Computed values

a free-standing (100) slab of antipolar orthorhombic (Pbca) HfO2 with 6 cation layers (indices referred to a 10.0 × 5.2 × 5.0 Å cell, 1 × (2 N substituting for 3 O) per 26 Å² surface cell on each side) was studied in LDA on r2SCAN+rVV10 geometries (remark: not checked against measurements), where its surface energy (mean of both faces, relative to the crystal and free NH3 and H2O at 0 K) equals 5.30 J/m2, its energy with respect to the bulk monoclinic (P21/c) phase and isolated NH3 and H2O molecules at 0 K equals 1479.4 meV per cation, its energy of the parent bulk crystal relative to the bulk monoclinic (P21/c) phase equals 28.9 meV per cation, its energy to replace 3 O of the bare film with 2 N, using NH3 and producing H2O (negative if favored) equals 5.145 eV and its vacuum-level difference ΔE_vac between the two sides (absolute value) equals 0.00 eV.
a slab model of the monoclinic Hf0.5Zr0.5O2 (100) surface (P21/c, free-standing, 3 cation layers) (Hf planes alternating with Zr planes, no capping or adsorbates) was studied in r2SCAN on r2SCAN+rVV10 geometries (remark: not checked against measurements; it may have no barrier to the lower form; only metastable), where its surface energy (mean of both faces) equals 2.19 J/m2, its E_rel (reference: bulk monoclinic P21/c) equals 1251.8 meV per cation and its vacuum-level difference ΔE_vac between the two sides (absolute value) equals 1.16 eV.
Within r2SCAN+rVV10, a slab model of the monoclinic ZrO2 (111) surface (P21/c, free-standing, 5 cation layers) (ε_∥ = -3% (biaxial), no surface passivation) (remark: not checked against measurements) is found to have a surface energy (mean of both faces, relative to the equally strained crystal) of 1.48 J/m2, an excess energy over the strain-free bulk monoclinic polymorph (P21/c) of 493.4 meV per cation, an E_rel of the parent bulk at equal strain (ref. unstrained bulk m-phase, P21/c) of 64.1 meV per cation and a vacuum-level difference ΔE_vac between the two sides (absolute value) of 0.00 eV.